First-principles data

[DFT-PBEsol] FeGa (1 1 0) surface [#221], 10.2-Å-thick slab: magnetic moment per atom = 0.68 μB per atom
[DFT-r2SCAN] La₂AlFeO₆ [#123]: magnetic moment per atom = 0.50 μB per atom
[revPBE] Mn₂ZnAl (1 1 0) surface [#123], 3.8-Å-thick slab: magnetic moment per atom = 1.71 μB per atom
[DFT-PBEsol] K2NiF4-type Sr₂VO₄ (0 0 1) surface, 18.8-Å-thick slab: magnetic moment per atom = 0.11 μB per atom
[DFT-r2SCAN] RhCo (0 1 0) surface [#38], 5.5-Å-thick slab: magnetic moment per atom = 1.54 μB per atom
[DFT (LDA)] Ni2MnGa [I4/mmm], (100) surface, 5.6 Å film: magnetic moment per atom = 1.08 μB per atom
[PBE+D3(BJ)] VSe₂ [#164], two-dimensional (2D) nanosheet, 4-layer slab (remark: not the ground state): magnetic moment per atom = 0.15 μB per atom
[DFT-PBE] Mn3GaN [Pm-3m]: magnetic moment per atom = 0.56 μB per atom
[optB88-vdW] LaFeSi, (100) film, about 8 Å thick (on the ordered crystal's own axes), with Y for the outermost La: magnetic moment per atom = 0.37 μB per atom
[DFT (LDA)] MnPdGe, (101̄0)-oriented film, thickness ≈ 10 Å: magnetic moment per atom = 1.14 μB per atom
[optB88-vdW] PtNiCu2 [C2/m], (010) surface, 6.6 Å film: magnetic moment per atom = 0.10 μB per atom
[DFT-PBE] Ru, (101̄0)-oriented film, about 9 Å thick, with cobalt in place of the outermost ruthenium: magnetic moment per atom = 0.49 μB per atom
[DFT-PBEsol] MnFeCo₂ (1 1 0) surface [#99], 5.1-Å-thick slab: magnetic moment per atom = 2.35 μB per atom
[RPBE] Mn₂CdSi (1 1 0) surface [#123], 5.8-Å-thick slab: magnetic moment per atom = 1.41 μB per atom
[DFT-PBE] PdCo6AgIn4 [Pmm2]: magnetic moment per atom = 0.65 μB per atom
[AM05] Fe₅PtNi₄ (1 1 0) surface [#47], 8.4-Å-thick slab: magnetic moment per atom = 1.71 μB per atom
[DFT-PBEsol] Co [Fm-3m], (001) surface, 14.1 Å film: magnetic moment per atom = 1.70 μB per atom
[DFT (LDA)] CrGeTe₂ [#58]: magnetic moment per atom = 1.00 μB per atom
[vdW-DF-C09] 1T-CrTe₂, two-dimensional (2D) nanosheet, 2-layer slab: magnetic moment per atom = 0.82 μB per atom
[DFT-PBEsol] MnAlGe, (001) film, about 12 Å thick, with In for the outermost Al: magnetic moment per atom = 0.53 μB per atom
[DFT-r2SCAN] TiFeB₂ (1 0 0) surface [#31], 9.1-Å-thick slab (remark: not the ground state): magnetic moment per atom = 0.37 μB per atom
[DFT-PBEsol] FeNiB [#46]: magnetic moment per atom = 0.73 μB per atom
[WC] CrTaO₄ (1 0 0) surface [#31], 6.1-Å-thick slab: magnetic moment per atom = 0.50 μB per atom
[DFT-r2SCAN] CoAl, (001)-oriented film, ≈12-Å-thick layer with the outermost Al substituted by Ag, indices in the ordered crystal's lattice basis: magnetic moment per atom = 0.60 μB per atom
[DFT-PBE] ilmenite-type MnNiO₃ (remark: not the ground state): magnetic moment per atom = 1.00 μB per atom; vs expt.: saturation moment per atom 0.14 μB (ilmenite, approximate, per formula unit)
[DFT-PBE] Pt₃Ni₄ (1 0 0) surface [#12], 10.7-Å-thick slab: magnetic moment per atom = 0.57 μB per atom
[DFT-PBEsol] CoNiB (0 1 0) surface [#46], 9.8-Å-thick slab: magnetic moment per atom = 0.19 μB per atom
[DFT (LDA)] CdMnZnTe₃ (0 1 0) surface [#44], 4.4-Å-thick slab: magnetic moment per atom = 0.83 μB per atom
[DFT-PBEsol] PdNi (112̄0) surface [#187], 6.6-Å-thick slab: magnetic moment per atom = 0.52 μB per atom
[DFT-PBE] Ti2NbVO8 [C222]: magnetic moment per atom = 0.16 μB per atom
[DFT-PBEsol] perovskite CaRuO₃ (1 0 0) surface, 8.3-Å-thick slab: magnetic moment per atom = 0.32 μB per atom
[DFT (LDA)] Ge₂WCrTe₆ [#146], two-dimensional (2D) nanosheet, layer number N = 1: magnetic moment per atom = 0.27 μB per atom